| formula | symmetry | theory | result |
|---|---|---|---|
| Ti$_4$SiN$_3$ | P6$_3$/mmc | r2SCAN | nearest neighbours (Ti–N) 2.08 Å; nearest neighbours (Ti–Si) 2.66 Å |
| Sr$_5$Ga$_6$O$_{14}$ | P2$_1$/c | r2SCAN | nearest neighbours (Ga–O) 1.80 Å; nearest neighbours (Sr–O) 2.35 Å |
| YSb$_3$O$_9$ | P2$_1$/m | r2SCAN | nearest neighbours (Sb–O) 1.88 Å; nearest neighbours (Y–O) 2.30 Å |
| Cu$_2$Al$_2$SeS$_3$ | C2 | r2SCAN | nearest neighbours (Al–S) 2.27 Å; nearest neighbours (Cu–S) 2.30 Å; nearest neighbours (Al–Se) 2.38 Å |
| Sc$_4$SeS$_3$ | Cmmm | r2SCAN | nearest neighbours (Sc–S) 2.52 Å; nearest neighbours (Sc–Se) 2.76 Å |
| La$_5$Ti$_4$O$_{15}$ | P-3c1 | r2SCAN | nearest neighbours (Ti–O) 1.88 Å; nearest neighbours (La–O) 2.51 Å |
| TiAl2 | I41/amd | r2SCAN | nearest neighbours (Al–Al) 2.72 Å; nearest neighbours (Ti–Al) 2.73 Å |
| CuCoF$_6$ | P-1 | r2SCAN+U | nearest neighbours (Cu–F) 1.88 Å; nearest neighbours (Co–F) 1.89 Å |
| Bi$_2$S$_6$O$_{21}$ | P-1 | r2SCAN | nearest neighbours (S–O) 1.42 Å; nearest neighbours (Bi–O) 2.38 Å |
| Bi2TeSeI2 | Pm | r2SCAN+rVV10 | nearest neighbours (Bi–Se) 2.83 Å; nearest neighbours (Bi–Te) 3.02 Å; nearest neighbours (Bi–I) 3.25 Å |
| Sc$_2$SeS$_2$ | Immm | r2SCAN | nearest neighbours (Sc–S) 2.56 Å; nearest neighbours (Sc–Se) 2.70 Å |
| CaCu$_3$Ru$_4$O$_{12}$ | Im-3 | r2SCAN | nearest neighbours (Cu–O) 1.91 Å; nearest neighbours (Ru–O) 1.99 Å; nearest neighbours (Ca–O) 2.62 Å |
| YPd2In | Fm-3m | r2SCAN | nearest neighbours (Pd–In) 2.92 Å; nearest neighbours (Y–Pd) 2.92 Å |
| Sr$_2$CoOsO$_6$ | P-1 | r2SCAN+U | nearest neighbours (Os–O) 1.90 Å; nearest neighbours (Co–O) 2.04 Å; nearest neighbours (Sr–O) 2.52 Å |
| Y$_3$ScO$_6$ | R-3 | r2SCAN | nearest neighbours (Sc–O) 2.10 Å; nearest neighbours (Y–O) 2.22 Å |
| RbDyGe$_2$I$_8$ | P-1 | r2SCAN+rVV10 | nearest neighbours (Ge–I) 2.69 Å; nearest neighbours (Dy–I) 2.97 Å; nearest neighbours (Rb–I) 3.53 Å |
| C$_7$H$_{11}$MnN$_2$O$_4$P | P2$_1$ | r2SCAN+rVV10 | nearest neighbours (H–O) 0.98 Å; nearest neighbours (N–H) 1.02 Å; nearest neighbours (H–C) 1.08 Å; nearest neighbours (N–C) 1.34 Å; nearest neighbours (P–O) 1.52 Å; nearest neighbours (Mn–O) 2.08 Å |
| Ba$_3$Sr$_4$(BO$_3$)$_3$F$_5$ | P6$_3$mc | r2SCAN | nearest neighbours (B–O) 1.38 Å; nearest neighbours (Sr–F) 2.40 Å; nearest neighbours (Ba–O) 2.69 Å; nearest neighbours (Ba–F) 2.71 Å |
| La$_2$NiAl$_4$Ge$_2$ | I4/mmm | r2SCAN | nearest neighbours (Ni–Al) 2.48 Å; nearest neighbours (Al–Ge) 2.74 Å; nearest neighbours (La–Ge) 3.08 Å |
| LaPS | Pnma | r2SCAN | nearest neighbours (P–P) 2.23 Å; nearest neighbours (La–S) 2.89 Å |
| Co$_{12}$P$_7$ | P-6 | r2SCAN | nearest neighbours (Co–P) 2.13 Å |
| AgCuIn$_2$S$_4$ | I-4 | r2SCAN | nearest neighbours (Cu–S) 2.32 Å; nearest neighbours (In–S) 2.48 Å; nearest neighbours (Ag–S) 2.54 Å |
| La$_2$AcHg | P4/mmm | r2SCAN | nearest neighbours (La–Hg) 3.37 Å; nearest neighbours (La–Ac) 3.80 Å |
| CsNa8B21O36 | I-4 | r2SCAN | nearest neighbours (B–O) 1.34 Å; nearest neighbours (Na–O) 2.27 Å; nearest neighbours (Cs–O) 3.52 Å |